Formula & Space group & System & Method & Energy of the cheapest swap of two unlike atoms [eV] \\
\hline
CaAcHg2 & Fm-3m & - & r2SCAN meta-GGA & 0.43 \\
Cd3TeS2 & Cmc21 & elements: metals & r²SCAN+rVV10 & 4.12 \\
LaRh6Ge3Si & P-6m2 & - & r2SCAN meta-GGA & 0.43 \\
Sr2Ni9Ge & Cmmm & - & r2SCAN meta-GGA & -0.04 \\
MnFe2 & Cmcm & - & r2SCAN meta-GGA & 0.12 \\
manganese zinc carbide Mn2ZnC & P63/mmc & - & r2SCAN meta-GGA & 1.98 \\
Cu3TaSe3S & R3m & - & r2SCAN meta-GGA & 3.34 \\
copper platinum sulfide CuPt2S4 & P2/m & - & r2SCAN meta-GGA & 1.48 \\
vanadium germanide V7Ge & Pm-3 & - & r2SCAN meta-GGA & -0.05 \\
zirconium antimonide Zr5Sb4 & P63/mcm & - & r2SCAN meta-GGA & 3.10 \\
U3Fe2Ge7 & Cmmm & - & r2SCAN meta-GGA & 1.76 \\
ZrSbSe & C2/m & elements: metals & r²SCAN+rVV10 & 3.78 \\
copper hafnium selenide Cu2HfSe3 & Cc & elements: metals & r2SCAN meta-GGA & 0.37 \\
Ag2HgSnTe3S & Cm & - & r²SCAN+rVV10 & 0.11 \\
intermetallic Tb6FeBi2 & P-62m & - & r2SCAN meta-GGA & 1.42 \\
Y2Fe2Si2B & C2/m & - & r2SCAN meta-GGA & 2.10 \\
hafnium copper nitride Hf3CuN & Cmcm & - & r2SCAN meta-GGA & 3.84 \\
KInTe2 & I4/mcm & - & r2SCAN meta-GGA & 2.73 \\
rhombohedral arsenic telluride & - & - & r²SCAN+rVV10 & 0.55 \\
iron gallium silicide Fe3GaSi2 & P-3m1 & elements: metals & r2SCAN meta-GGA & -0.08 \\
Co2TiSi & Fm-3m & - & r2SCAN meta-GGA & 2.72 \\
CaAl2Si2-type BaCd2As2 & P-3m1 & - & r²SCAN+rVV10 & 3.24 \\
calcium zinc phosphide Ca2Zn2P3 & C2/m & - & r2SCAN meta-GGA & 2.39 \\
zinc scandium selenide ZnSc2Se4 & Fd-3m & - & r2SCAN meta-GGA & 1.59 \\